First-principles data

formula  symmetry  system  functional  result  observed
BaAl4  I4/mmm  -  r²SCAN  length of lattice vector a 4.559 Å; c 11.33 Å; crystal density 3.458 g/cm^3; ⟨dNN⟩ 2.869 Å; min. Ba–1NN distance 3.497 Å; maximum first-shell bond length around barium 3.636 Å  a = 4.566 Å (BaAl4 type), density = 3.54 g/cm³ (X-ray density)
NaLaTi2O6  Amm2  on the lattice of NaLaHf2O6  r²SCAN  reciprocal of the direction-averaged inverse hole effective mass 1.435 mₑ  -
Sn4SSe7  Pm  -  PBE+D3(BJ)  theoretical band gap 0.4 eV  -
YSc2N3  C2/m  (100)-plane biaxial strain: +2%  r²SCAN  volume 13 A^3/atom  -